First-principles data

hybrid DFT (HSE06) predicts that Pb3SeTe2 in Immm (in the unit cell of Ba3SeTe2) has a min. optical phonon freq. at Γ (imag. as negative) of -84.61 cm^-1.